r2SCAN meta-GGA gives Rh2NiSb (P4/mmm) a magnitude of the Rh spin magnetic moment with spin-orbit coupling of 0.20 Bohr magnetons, a magnitude of the Ni spin magnetic moment with spin-orbit coupling of 0.62 Bohr magnetons and a net spin magnetisation including spin-orbit coupling of 0.88 μB per formula unit.
r2SCAN+U predicts that SrBiMnFeO<sub>6</sub> (R3, No. 146) has a magnitude of the Mn spin magnetic moment with spin-orbit coupling of 2.77 Bohr magnetons, a magnitude of the Fe spin magnetic moment with spin-orbit coupling of 3.92 Bohr magnetons and a net spin magnetisation including spin-orbit coupling of 7.99 μB per formula unit.